{"formula": "HfZr2TiO8", "sg": "C222", "case": "-3% uniaxial strain along [100]", "xc": "r²SCAN", "longest distance from Hf to its first shell of neighbours [Å]": 2.082, "mean transverse strain [%]": 1.263}
{"formula": "CoAg2Al2", "sg": "R-3m", "case": "no spin", "xc": "WC", "computed band gap [eV]": 0.00}
{"formula": "Ge5Si11", "sg": "Pm", "case": "+1% biaxial strain in the (001) plane", "xc": "GGA-PBE", "electron effective mass [m_e]": 0.28}
{"formula": "SnTiBa2O6", "sg": "#99", "case": "under biaxial strain of +0.5% in the (001) plane", "xc": "GGA-PBE", "volume [Å³/atom]": 14.1}
{"formula": "AuIn", "sg": "Pm-3m", "xc": "r2SCAN+rVV10", "density of states within about 0.2 eV of the Fermi level [states/eV per atom]": 0.415, "energy relative to the P4/mmm structure [meV/atom]": 38.77}
{"formula": "SnCs2I6 double perovskite", "case": "under biaxial strain of -1% in the (001) plane", "xc": "WC", "energy relative to the unstrained cell [meV/atom]": 0.370, "mean in-plane stress, positive in tension [GPa]": -0.203}
{"formula": "PdAs2O6", "sg": "#162", "case": "keeping the NiAs2O6 lattice", "xc": "GGA-PBEsol", "elastic constant C33 [GPa]": 282.1, "elastic constant C44 [GPa]": 19.15, "Poisson's ratio (Hill average)": 0.413, "longitudinal speed of sound in a polycrystal [km/s]": 6.791, "transverse speed of sound in a polycrystal [km/s]": 2.609, "elastic Debye temperature [K]": 412.7}
{"formula": "GaCdLa2", "sg": "#38", "xc": "GGA-PBE", "volume [Å³/atom]": 29.0}
{"formula": "LaMnCo", "sg": "Imma", "xc": "AM05", "remark": "doubtful: it includes the strain energy of another functional's geometry", "formation energy [eV/atom]": 0.14}
{"formula": "CsCl-type CoSi", "xc": "HSE", "magnetic moment [μB/atom]": 0.47}
{"formula": "AlLuO3", "sg": "#155", "xc": "GGA-PBE", "formation energy [eV/atom]": -3.08}
{"formula": "ordered ZnSe0.75Te0.25", "sg": "#8", "xc": "PET-MAD-S 1.6 (machine-learned potential)", "formation energy [eV/atom]": -0.78}
{"formula": "rocksalt HfN", "sg": "#225", "xc": "LDA", "bulk modulus [GPa]": 310, "expt.": "bulk modulus = 260 GPa"}
{"formula": "CrLiCsO4", "sg": "#216", "case": "under biaxial strain of +1.5% in the (111) plane", "xc": "GGA-PBE", "computed band gap [eV]": 2.84}
{"formula": "TaHfO4", "sg": "#123", "xc": "SevenNet-0 (machine-learned potential)", "volume [Å³/atom]": 10.7}
{"formula": "Ru2N", "sg": "#136", "xc": "PET-OMat-S (machine-learned potential)", "volume [Å³/atom]": 11.7}
{"formula": "Ga4AlAs5", "sg": "R3m", "case": "on the lattice of Ga4AlP5", "xc": "GGA-PBE", "remark": "doubtful", "electron effective mass [m_e]": 0.35}
{"formula": "cubic SnCsBr3", "sg": "#221", "xc": "LDA", "computed band gap [eV]": 0.00}
{"formula": "periclase (MgO)", "xc": "rigid-ion Morse (force field)", "energy relative to the P42/mnm structure [meV/atom]": -166.4}
{"formula": "ZrSc2PbO6", "sg": "#14", "xc": "GGA-PBEsol", "electron effective mass [m_e]": 0.57}
{"formula": "Bi2S3", "case": "sheet, on the lattice of Bi2Se3", "xc": "LAK", "computed band gap [eV]": 1.36}
{"formula": "WZn2GeO6", "sg": "#146", "xc": "SevenNet-l3i5 (machine-learned potential)", "elastic constant C44 [GPa]": 25.03}
{"formula": "wurtzite GaP", "sg": "P63mc", "case": "+0.8% uniaxial strain along [11-20]", "xc": "LDA", "hole mass (harmonic mean over directions) [m_e]": 0.243, "energy relative to the unstrained cell [meV/atom]": 0.581, "uniaxial stress, positive in tension [GPa]": 1.176, "expt.": "unstrained GaP (F-43m): hole mass = 0.6 m_e (single value)"}
{"formula": "LiZnSb", "sg": "P63mc", "case": "-2.4% uniaxial strain along [010]", "xc": "AM05+U", "electron effective mass [m_e]": 0.32}
{"formula": "PdO2", "sg": "#225", "xc": "LDA", "remark": "doubtful: it includes the strain energy of another functional's geometry", "energy relative to the rutile structure [meV/atom]": 242.7}
{"formula": "face-centered cubic Ge", "case": "pressure: 1.5 GPa", "xc": "PET-MAD-S 1.6 (machine-learned potential)", "enthalpy relative to the diamond structure [meV/atom]": 548.0}
{"formula": "hexagonal YPO4", "sg": "#180", "xc": "GGA-PBEsol", "density [g/cm³]": 3.617, "mean distance to the nearest neighbour [Å]": 1.667, "lattice constant a [Å]": 6.855, "lattice constant c [Å]": 6.224, "mean distance from the Y site to its 8 nearest neighbours [Å]": 2.382, "expt.": "YPO4 (I41/amd): density = 4.31 g/cm³"}
{"formula": "TiVSi4", "sg": "Amm2", "case": "+2.4% biaxial strain in the (010) plane", "xc": "GGA-PBEsol", "density of states within about 0.2 eV of the Fermi level [states/eV per atom]": 0.518, "mean in-plane stress, positive in tension [GPa]": 6.015}
{"formula": "ordered Ge0.5Si2.5N4", "sg": "#82", "xc": "GGA-PBEsol", "electron effective mass [m_e]": 0.65}
{"formula": "NbSe2", "case": "sheet, +2% biaxial strain in its plane", "xc": "GFN1-xTB (tight binding)", "remark": "without LO-TO splitting", "highest zone-center phonon [cm-1]": 247}
{"formula": "NiFe", "sg": "Fd-3m", "xc": "GGA-PBEsol", "formation energy [eV/atom]": 0.03}
{"formula": "Sc5N4P", "sg": "R-3m", "xc": "MACE-MPA-0 (machine-learned potential)", "lowest optical phonon at the zone centre (negative if imaginary) [cm⁻¹]": 114.7}